Computed values

compound & space group & case & functional & remark & result \\
\hline
freestanding Hf0.5Zr0.5O2 membrane with (110) faces and 4 cation layers, derived from the centrosymmetric Pbcn polymorph & - & 5.0 x 5.7 x 5.2 Å reference cell for hkl, interleaved Hf and Zr planes, uncovered surfaces & HSE06 on r2SCAN+rVV10 geometries & this method missed its lab check; the k-mesh can miss a band edge & IE from the bulk valence band edge (two-face mean) 7.62 eV \\
reaction Ir(C2H4)2(acac)* → Ir(CH3C(O)CC(CH3)O)(C2H4)2* + H* on Ir(111) & - & acac: acetylacetonate & harmonic transition-state theory on rev-vdW-DF2 & this method missed its lab check on barriers; it probably has a faster way to split & 200 °C forward rate constant, log10(k/s⁻¹) 8.8; 300 °C forward rate constant, log10(k/s⁻¹) 9.7; 400 °C forward rate constant, log10(k/s⁻¹) 10.4; log10 of the reverse reaction rate per site in s⁻¹ at unit coverages and 300 °C 4.0; common logarithm of the reaction probability per molecule striking the surface from the gas at 300 °C 0.0 \\
otherwise clean Si(001)-2×1 & - & reaction Si2H5* → SiH2* + SiH3* (decomposition of an adsorbed fragment; the group's SiH3 moves to a surface Si atom that is three or more bonds from its site, and its Si atom bonds to a surface Si atom that is two bonds from its site) at the two atoms of one dimer (Si-Si2H5 and Si-H), 2.36 nm² cell & transition-state theory on rev-vdW-DF2//r2SCAN+rVV10 & r2SCAN+rVV10 missed its lab check on barriers; a state with two lone dangling bonds may have a lower, spin-polarized form; other bonds change too & base-10 logarithm of the barrier-crossing rate constant in s⁻¹ at 400 °C 1.9; base-10 logarithm of the barrier-crossing rate constant in s⁻¹ at 600 °C 4.3; base-10 logarithm of the barrier-crossing rate constant in s⁻¹ at 800 °C 5.9; base-10 logarithm of the barrier-crossing rate constant in s⁻¹ at 1000 °C 6.9 \\
monoclinic hafnia & P2_1/c & Na substituting for Hf (NaHf), net charge -3 e & HSE06 & - & minimum principal value of the onsite force-constant tensor Φii of the sodium atom 5.3 eV/Å²; intermediate principal value of the onsite force-constant tensor Φii of the sodium atom 7.0 eV/Å²; on-site IFC of Na (stiffest axis) 7.7 eV/Å² \\